Q: What does DD-PBE0 on HSE06 geometries give for a vacancy of P next to interstitial H in zinc-blende GaP (space group F-43m) (charge -1, spin 1/2, about Cs symmetry)?
A: The spin population summed over all Ga atoms is 0.56 electrons, the spin population summed over all H atoms is 0.08 electrons and the spin population summed over all P atoms is 0.36 electrons.

Task: estimate the DD-PBE0 on HSE06 geometries result for the Sc$_{\mathrm{Ga}}$–V$_{\mathrm{N}}$ center in α-GaN (Q = +2, S = 1/2, point group ~Cs).
Answer: spin population summed over all Ga atoms 0.48 electrons, spin population summed over all N atoms 0.32 electrons and spin population summed over all Sc atoms 0.20 electrons